r2SCAN+rVV10 predicts that ZnHfN2 (P3m1) has a formation energy of -1.23 eV per atom.

r2SCAN+rVV10 predicts that CdZnIn4Se8 (F-43m) has a formation energy of -0.70 eV per atom.

r2SCAN+U+rVV10 predicts that V₂W₂O₁₁ (P-1) (no spin) has a formation energy of -2.21 eV per atom.

DFT-r2SCAN gives Ga₂Si₂O₇ (P-1) a formation energy of -2.56 eV per atom.

DFT-HSE06 predicts that TiVO₃(PO₄) (P4/n) has a formation energy of -2.59 eV per atom.

DFT-r2SCAN gives Zn₁₂ScHfTi₄O₇N₁₁ (Pc) a formation energy of -1.33 eV per atom.

DFT-r2SCAN predicts that Sc₅Zr₂WN₈ (C2/m) has a formation energy of -1.90 eV per atom.

DFT-PBEsol gives Hf₁₀InGa₃C₆Sb (P3m1) a formation energy of -0.81 eV per atom.

DFT-r2SCAN predicts that La₆Y₁₃Pt₄₅ (R3m) has a formation energy of -1.00 eV per atom.

DFT-r2SCAN gives CaAs₂O₆ (P-31m) a formation energy of -1.93 eV per atom.

DFT-HSE06 gives La5BiTi6Sb6O36 (C2) a formation energy of -2.58 eV per atom.

r2SCAN+rVV10 predicts that KY(C₂O₄)₂·4H₂O (I4₁/a) has a formation energy of -1.53 eV per atom.

DFT-r2SCAN gives CaV₁₇B₃₆ (P6/mmm) a formation energy of -0.73 eV per atom.

DFT-r2SCAN predicts that NaSr₂AsF₁₀ (Cmcm) has a formation energy of -3.05 eV per atom.

DFT-r2SCAN predicts that Mn₅Ge₂Si (Cmcm) has a formation energy of -0.25 eV per atom.

r2SCAN+rVV10 predicts that LaZnAsO (R-3m) has a formation energy of -2.08 eV per atom.

DFT-r2SCAN predicts that Ge4Ir4O5 (P-1) has a formation energy of -0.83 eV per atom.

DFT-r2SCAN gives NaNbTe2 (P63/mmc) a formation energy of -0.76 eV per atom.

r2SCANh gives TlY₅Al₁₂N₁₈ (Cm) a formation energy of -1.51 eV per atom.

r2SCAN+rVV10 gives AsS₃ (P1) a formation energy of -0.05 eV per atom.

In the lab, CoAl2O4 (Fd-3m) shows a formation enthalpy of -1947 kJ/mol, or -2.8829 eV/atom (298 K). r2SCAN+U+rVV10 predicts that CoAl₂O₄ (Pnma) has a formation energy of -2.69 eV per atom.

DFT-PBEsol gives Cu24Ge7Se (Imm2) a formation energy of -0.02 eV per atom.

DFT-r2SCAN gives PtSbAs (Pnma) a formation energy of -0.42 eV per atom.

DFT-r2SCAN gives NiZn₁₅Si₁₆P₃₂ (P2) a formation energy of -0.39 eV per atom.

DFT-r2SCAN predicts that Ti₅Pd₂₅Te₈ (I4/m) has a formation energy of -0.48 eV per atom.

Experimentally, ZnSnP2 (I-42d) has a formation enthalpy of -86.6 kJ/mol. r2SCAN+rVV10 predicts that ZnSnP₂ (R-3m) has a formation energy of -0.12 eV per atom.

DFT-r2SCAN predicts that FePd₂ (P-3m1) has a formation energy of -0.11 eV per atom.

r2SCAN+rVV10 predicts that Cs3GdF6 (Ia-3) has a formation energy of -3.51 eV per atom.

DFT-HSE06 predicts that Na₂Ca(O₂)₂ (P2₁/c) has a formation energy of -1.42 eV per atom.

r2SCANh gives W₈Sb₁₆O₄₇S (P1) a formation energy of -1.76 eV per atom.

r2SCAN+rVV10 predicts that K₂Sc₉Te₁₀ (P-3m1) has a formation energy of -1.31 eV per atom.

r2SCAN+U+rVV10 predicts that NiSiF6 (R-3) has a formation energy of -3.01 eV per atom.